Calculated properties

K5NaC6O18 [P1] (window: 700 1400) was studied in PBEsol, where its strongest Raman line between 700 and 1400 cm⁻¹ equals 780 cm⁻¹, its scattering efficiency of the strongest Raman line between 700 and 1400 cm⁻¹ equals 85.7 10⁻⁹ per cm and steradian, its scattering efficiency of all the Raman lines between 700 and 1400 cm⁻¹, longitudinal ones aside equals 340.0 10⁻⁹ per cm and steradian, its share of the strongest Raman line between 700 and 1400 cm⁻¹ in the spectrum's area equals 9 % and its highest vibration at Γ, without the longitudinal shift equals 1730 cm⁻¹.